Calculated properties

PBEsol predicts that randomly distributed substitutional Zn on Co sites in cobalt disilicide (space group Fm-3m, No. 225) (9% of Co sites, equivalent to 2.9 per 100 total lattice sites) has an atomic RMSD from ideal lattice sites of 0.07 Å and an ε_max, largest principal strain against the volume-matched perfect crystal, in any cell, ±2 pp of 0.2 %. PBEsol gives randomly placed Nb atoms on Ta sites in Ta (space group Im-3m) (25.0 per 100 lattice sites) an atomic RMSD from ideal lattice sites of 0.02 Å and an ε_max, largest principal strain against the volume-matched perfect crystal, in any cell, ±2 pp of 0.3 %.